Simulation summary

Q: What does r2SCAN with spin-orbit coupling give for TlGeI2Cl [Cc, monoclinic]?
A: The spin splitting at the valence edge in r2SCAN is 1 meV, the Rashba coefficient of the valence edge in r2SCAN is 0.25 eV Å, the share of the valence edge's spins on one axis in r2SCAN is 90 %, the overall share of the valence edge's spins on one axis in r2SCAN is 90 % and the spin splitting at the conduction edge in r2SCAN is 3 meV.

Q: What does PBE give for Al4AuPd [P4/mmm, tetragonal]?
A: The energy of formation is -0.53 eV/atom.

Task: estimate the Boltzmann equation in PBEsol result for KIrSeS [P3m1] (temperature: 300).
Answer: mean lattice thermal conductivity at 300 K by the Boltzmann equation in PBEsol 11.16 W/(m K)

Task: estimate the r2SCAN result for V2Tl4O7 [R-3m, rhombohedral].
Answer: electron mass in the lightest direction 1.31 mₑ, electron mass in the heaviest direction 47.69 mₑ, density-of-states mass of the electrons 4.75 mₑ, electrons' distance to the next band at their edge 0.00 eV, electrons' least distance to the next band, among the states near their edge 0.00 eV and distance from the electrons' edge to the other spin's 0.00 eV

Task: estimate the r2SCAN+rVV10 result for LiGeBr3 [R-3, rhombohedral].
Answer: volume 26.5 Å³/atom

Task: estimate the PBE result for NaZrS2 [P63/mmc].
Answer: lowest plasma frequency of any direction 1.40 eV, highest plasma frequency of any direction 4.55 eV, root-mean-square Fermi velocity 5.30 10⁵ m/s, resistivity times mean free path 18.4 10⁻¹⁶ Ω m², resistivity times mean free path, along the best axis 12.9 10⁻¹⁶ Ω m² and resistivity times mean free path, along the worst axis 131.9 10⁻¹⁶ Ω m²

Task: estimate the r2SCAN, harmonic result for SnPdMg [F-43m, cubic].
Answer: lowest optical phonon at Γ (negative if imaginary) by r2SCAN 153 cm⁻¹, highest phonon at Γ without the LO shift by r2SCAN 226 cm⁻¹, lowest phonon among the waves that double the cell (negative if imaginary) by r2SCAN 68 cm⁻¹, most imaginary phonon (negative, or 0 if there is none) by r2SCAN 0 cm⁻¹, top of the phonon spectrum by r2SCAN 235 cm⁻¹ and mean phonon frequency by r2SCAN 148 cm⁻¹

Task: estimate the r2SCAN+rVV10 result for MnNaSb [P4/nmm, tetragonal].
Answer: density 4.56 g/cm³, energy above competing phases -134 meV/atom and cohesive energy 2.96 eV/atom
Experiment gives MnNaSb (P4/nmm) a density of 4.39 g/cm³ (Cu2Sb type, measured density).